{"compound": "amorphous InGaZnO4 of low density (4.75 g/cm³)", "system": "Zn atom (with a share of the trapped electrons; neighbours O at 1.93, 2.00 and 2.00 Å; nearest metal In at 2.49 Å; 2.43 Å from the defect) at interstitial H (charge -1; as a hydroxyl; nearest metals Zn at 2.4 Å, In at 2.7 Å, In at 2.8 Å, Zn at 2.9 Å and In at 2.9 Å)", "method": "LAK ΔSCF on r2SCAN geometries", "remark": "not checked against measurements; a learned potential made the glass; metals trap two of the electrons, and in HSE06 such forms are almost never as stable as charge +1; includes a lasting rearrangement of the glass; without the cell's charged background, about 0.2 eV higher per unit of positive charge", "Zn 2p XPS binding energy shift vs. the mean over Zn atoms in the defect-free film [eV]": -0.38}